DFT results

DFT (r2SCAN) run on MnN (manganese mononitride) [I4/m], (110) slab, 10.5 Å film finished: vacuum work function = 5.4 eV
DFT (LDA) run on Tl₃TeO₃F₃ [R3], Cd(Tl) defect (next to 3 F and 3 O), 1 in 9 finished: computed widest DOS gap near the Fermi level EF = 0.850 eV, computed energy gap between occupied and unoccupied states = 0.224 eV